DFT results

HSE06 gives the complex formed by a carbon substitutional on oxygen and a niobium substitutional on zirconium (CO–NbZr) in monoclinic zirconium(IV) oxide (charge 0, spin 1/2, on the O site with 4 Zr at a mean 2.21 Å, about C1 symmetry, nucleus: Zr with 6 O at 2.04 to 2.32 Å and 1 C at 2.27 Å, 2.27 Å from the atom with the most spin) (remark: this charge is never the stable one) an integrated spin magnetization in the atom's Voronoi volume of 0.026 electrons, a site-projected net spin of s character (PAW sphere) of 0.003 electrons, a Np↑ − Np↓ in the atom's PAW sphere of 0.003 electrons, an integrated d spin density inside the atomic PAW sphere of 0.011 electrons and an atomic f spin population ρf (PAW sphere) of 0.001 electrons.